## LuCo5 (space group F-43m)
r²SCAN results
calculated band gap Eg: 0.00 eV